Crystal & Symmetry & System & Method & Average DOS within approximately ±0.4 eV of the Fermi level [states/eV per atom] \\
\hline
B2 PdAl & Pm-3m & Li substituting for Al, 1 in 16 & HSEsol & 0.263 \\